Computed values

[r2SCAN ΔSCF on r2SCAN+rVV10 geometries] bare cubic TaN(100), distorted, surface Ta atom (bonded to 5 N, and to Si of the adsorbate; 0.5 Å below the adsorbate-free surface's top heavy atom; one of 2 alike) beside reacted Si2H6 (split into 2 × SiH3 (on Ta)), coverage 0.65 per nm² (remark: its lab check passed, but had no case like this; the thin slab distorts; the surface is metastable, as it has a lower form; the slab is probably too thin, so it may be 0.4 eV off; its calibration, in a metal, may not carry over; other products may be lower): Ta 4f7/2 core-level binding energy (CLBE, Fermi-level reference, aligned to one measured peak) = 23.60 eV